Computed values

| Compound | Space group | Method | Thermal pressure coefficient along the a axis at 300 K [MPa/K] | ∂Pb/∂T at constant strain at 300 K [MPa/K] | ∂Pc/∂T at constant strain at 300 K [MPa/K] |
|---|---|---|---|---|---|
| Hf5Al2C3 | No. 166 | r2SCAN | 3.1 | 3.1 | 3.0 |